GGA-PBEsol run on lutetium monohydride in R-3m finished: total magnetic moment per atom = 0.0 Bohr magnetons per atom
r²SCAN run on Cs2BiH in Cmcm finished: total magnetic moment per atom = 0.0 Bohr magnetons per atom
r²SCAN+rVV10 run on CsNaBe2Cl6 in P1 finished: total magnetic moment per atom = 0.0 Bohr magnetons per atom
r²SCAN run on MoSb2O6 in Fmm2 finished: total magnetic moment per atom = 0.0 Bohr magnetons per atom
r²SCAN+rVV10 run on Ce3TiBi5 in P6_3/mcm (remark: the magnetic order is undecided) finished: total magnetic moment per atom = 0.1 Bohr magnetons per atom
HSE06 run on LiZnN in F-43m finished: total magnetic moment per atom = 0.0 Bohr magnetons per atom
r²SCAN run on Li4ScTeBr5 in C2/m finished: total magnetic moment per atom = 0.0 Bohr magnetons per atom
r²SCAN+rVV10 run on ordered Cd0.5Zn0.5Te in I-42d finished: total magnetic moment per atom = 0.0 Bohr magnetons per atom
r²SCAN+rVV10 run on AlSeCl in P2_1/m finished: total magnetic moment per atom = 0.0 Bohr magnetons per atom
HSE06 run on Zn2BeTe3 in Imm2 finished: total magnetic moment per atom = 0.0 Bohr magnetons per atom
vdW-DF-cx run on NaInZrBr6 in R3 finished: total magnetic moment per atom = 0.0 Bohr magnetons per atom
r²SCAN+rVV10 run on β-AgI3O8 finished: total magnetic moment per atom = 0.0 Bohr magnetons per atom
r²SCAN run on Li2SiN2 in I-42d finished: total magnetic moment per atom = 0.0 Bohr magnetons per atom
r²SCAN run on TiNb2Re in F-43m finished: total magnetic moment per atom = 0.0 Bohr magnetons per atom
r²SCAN run on ErScO3 in P6_3cm (remark: 4f moments left out) finished: total magnetic moment per atom = 0.0 Bohr magnetons per atom
r²SCAN+rVV10 run on LiScMg2Sn2 in P-4m2 finished: total magnetic moment per atom = 0.0 Bohr magnetons per atom